Sn2Pt2Sr (P2_1/m, #11) by DFT-r2SCAN => elastic tensor component C11 141 GPa, elastic tensor component C12 61.2 GPa, elastic tensor component C13 84.5 GPa, elastic tensor component C22 142 GPa, elastic tensor component C23 83.3 GPa, elastic tensor component C33 127 GPa
MnMgTlCl6 (P-3, #147) by r²SCAN+U+rVV10 => valence-band hole effective mass within the ab plane 4.8 m0, effective mass of holes in the c direction 3.9 m0
C11H15NO2 (P21) by r²SCAN+rVV10 => electron occupation of the 2p subshell per nitrogen atom 3.4, occupied N 2p band center relative to the valence band maximum -3.81 eV
RbMgRhF6 (Imma) by DFT-r2SCAN => average partial charge on rubidium by Bader partitioning 0.94 e, average partial charge on magnesium by Bader partitioning 1.79 e, average partial charge on rhodium by Bader partitioning 1.69 e, average partial charge on fluorine by Bader partitioning -0.74 e
Sc4SbSe2 (Cmcm, #63) by DFT-r2SCAN => bulk elastic modulus 81 GPa
BaRhIn4 (Cmcm) by DFT-r2SCAN => minimum Rh–In interatomic distance 2.64 Å, In–In nearest-neighbor distance 2.95 Å, minimum Ba–In interatomic distance 3.49 Å
Rh7La3As4 (C2/m, #12) by DFT-r2SCAN => minimum Rh–As interatomic distance 2.48 Å, minimum La–Rh interatomic distance 2.97 Å, minimum La–As interatomic distance 2.99 Å
Cs3MgCd2Cl9 (P-3m1) by r²SCAN+rVV10 => formation energy -2.02 eV atom⁻¹
CuPtHfSc (F-43m, #216) by DFT-r2SCAN => modulus of rigidity (G) 48.2 GPa, E-modulus 130 GPa, Poisson ratio 0.35, crystallographic density Dx 11.5 g/cm3, bulk modulus of elasticity 146 GPa, universal elastic anisotropy index 0.17
InTlNa2Se4 (I-4, #82) by r²SCAN+rVV10 => E_hull 37 meV/atom, E_coh per atom 3.07 eV atom⁻¹, crystallographic density Dx 4.70 g/cm3, E_form (SOC) -0.811 eV atom⁻¹
ZnCaLi2F6 (R3, #146) by DFT-r2SCAN => theoretical lowest direct bandgap 6.53 eV
IrLiNaF6 (P-31c, #163) by DFT-r2SCAN => EFG Vzz (Na) -0.33 ×10²¹ V/m², Na quadrupolar asymmetry parameter ηQ 0.00, size of the Na NMR quadrupolar coupling CQ 0.828 MHz, frequency of the uppermost Na NQR line 0.414 MHz, EFG Vzz (Li) -0.011 ×10²¹ V/m², Li quadrupolar asymmetry parameter ηQ 0.00
NiRhB (Fdd2) by DFT-r2SCAN => unscreened intraband plasma energy 3.42 eV, minimum Drude plasma frequency over polarization directions 3.00 eV, energy of the lowest-lying plasmon 23.04 eV, Q_LSP (−ε′/ε″) at 633 nm 0.11, solar absorptance at zero transmittance 42 %, T_lum (film thickness 10 nm) 29 %
OsNb2B2 (P4/mnc, #128) by DFT-r2SCAN => Re(ε) at 633 nm 5.6, Im(ε) at 633 nm 25
Cu2GeS3 (Fdd2) by DFT-r2SCAN => effective electron mass in the c direction 0.13 m0, a-axis electron effective mass 0.14 m0, electron effective mass along b 0.15 m0
Mo5V2 (C2/m, #12) by DFT-r2SCAN => elastic tensor component C46 -1.0 GPa
Au4Ge (Cmmm, #65) by DFT-r2SCAN => Re(ε) at 633 nm -11, Im(ε) at 633 nm 10
V3SbO9 (Cc, #9) by DFT-r2SCAN => bulk elastic modulus 11 GPa
Pd8SiTe2 (C2/m, #12) by DFT-r2SCAN => theoretical band gap in the presence of spin-orbit coupling 0.00 eV
ordered SrAu2In0.5Al1.5 (P-4m2, #115) by DFT-r2SCAN => reflectance at 450 nm 67 %, reflectance at 550 nm 74 %, reflectance at 633 nm 68 %, reflectance at 650 nm 68 %
ZnV2O6 (P-31m) by DFT-r2SCAN => E_hull 99 meV/atom, E_coh per atom 5.33 eV atom⁻¹, crystallographic density Dx 4.87 g/cm3; vs observed: ZnV2O6 (C2): density 4.38 g/cm³ (single crystal, X-ray density)
CuTaHf (P4/nmm, #129) by DFT-r2SCAN => avg. Bader vol. (Hf) 15.4 Å^3, avg. Bader vol. (Ta) 19.9 Å^3, avg. Bader vol. (Cu) 16.1 Å^3
BiLi2KCl6 (R-3, #148) by r²SCAN+rVV10 => electron DOS effective mass 1.7 m0, NC (300 K) 5.4e+19 per cm³, CB1–CB2 separation 0.62 eV, hole eff. mass 4.1 m0, mh* (DOS) 14 m0, Nv at 300 K 1.3e+21 per cm³
VNbMnSe4 (Cm, #8) by DFT-r2SCAN => resistivity × MFP, worst axis 407 ×10⁻¹⁶ Ω m²
Y2LaSrS4 (P2/m, #10) by DFT-r2SCAN => Re(ε) at 633 nm -2.8, Im(ε) at 633 nm 2.2
CdLiRbS2 (C2/m, #12) by r²SCAN+rVV10 => E_hull 27 meV/atom, E_coh per atom 3.20 eV atom⁻¹, crystallographic density Dx 3.50 g/cm3
CdSc3B4O12 (R32, #155) by DFT-HSE06 => theoretical Eg (one spin channel) 5.60 eV
ScNi3B2 (Imma) by DFT-r2SCAN (remark: metallic, and in good metals electrons carry most of the heat) => K/G 1.80, longitudinal sound velocity 7.61 km s⁻¹, transverse elastic wave velocity vt 4.30 km s⁻¹, average elastic wave velocity vm 4.78 km s⁻¹, T_Debye 658 K, κ_min 1.9 W/mK
NbFeMg30O32 (P4/mmm, #123) by r²SCAN+U shifted to the HSE06 gap => index of refraction at 589 nm for light polarized perpendicular to the c-axis 1.86, index of refraction along c at a wavelength of 589 nm 1.75
Sn6Rh4Y (I-42m, #121) by DFT-r2SCAN => electron occupation of the 4d subshell per yttrium atom 1.9, barycentre of the filled part of the Y 4d band referenced to the Fermi energy -3.04 eV, electron occupation of the 4d subshell per rhodium atom 8.5, barycentre of the filled part of the Rh 4d band referenced to the Fermi energy -3.13 eV, electron occupation of the 5s subshell per tin atom 1.4, barycentre of the filled part of the Sn 5s band referenced to the Fermi energy -8.08 eV
AlCs2F5 (Pmn2_1, #31) by DFT-r2SCAN => a-axis electron effective mass 0.52 m0, effective electron mass in the c direction 0.54 m0, electron effective mass along b 0.56 m0
ZrY5N6 (C2/m, #12) by DFT-r2SCAN => unscreened intraband plasma energy 3.89 eV, minimum Drude plasma frequency over polarization directions 3.72 eV, energy of the lowest-lying plasmon 1.50 eV, optical transparency window width ΔE above the plasmon 0.83 eV, solar absorptance at zero transmittance 60 %, T_lum (film thickness 10 nm) 84 %